Calculated properties

We ran r²SCAN+D3(BJ) on Sr4SeSI4 in No. 12 and found that its bulk modulus is 18 GPa.
When MgAg3Ga3 in R-3 is calculated with GGA-PBEsol, the bulk modulus is 69 GPa.
We ran GGA-PBEsol on CdMgSeTe in No. 160 and found that its bulk modulus is 43 GPa.
When ZnCdMgSeS2 in No. 5 is calculated with PET-OMat-S (machine-learned potential), the bulk modulus is 54 GPa.
We ran GGA-PBEsol on RuMoGe in No. 187 and found that its bulk modulus is 256 GPa.
We ran MACE-MPA-0 (machine-learned potential) on Mn2Ta2O7 in C2/m (remark: not the ground state) and found that its bulk modulus is 102 GPa.
When Sc8Te7Se5 in No. 6 is calculated with PET-MAD-S 1.6 (machine-learned potential), the bulk modulus is 50 GPa.
We ran GGA-PBEsol on InTi2 in No. 194 and found that its bulk modulus is 116 GPa.